Crystal	Symmetry	System	Method	E_f [eV per atom]
YMoBO6	P21	-	r²SCAN	-2.8
ordered CaTe₀.₂S₀.₈	R3̄m, rhombohedral	-	r2SCAN+rVV10	-2.3
Zr₃C	P3m1, trigonal	-	r²SCAN	-0.5
ScAsS₃	Pnma, orthorhombic	no spin	r2SCAN+rVV10	-1.1